{"formula": "Cu9Mg2Sc", "sg": "R-3m", "xc": "r²SCAN", "occupation n_3d per Sc atom": 1.9, "band center ε_3d − EF of occupied Sc states [eV]": -2.26, "occupation n_3d per Cu atom": 9.8, "band center ε_3d − EF of occupied Cu states [eV]": -3.24}